Computed values

GGA-PBEsol gives W3Ge2Si4 [Cm] (at 8 GPa) an average DOS within approximately ±0.2 eV of the Fermi level of 0.107 states/eV per atom.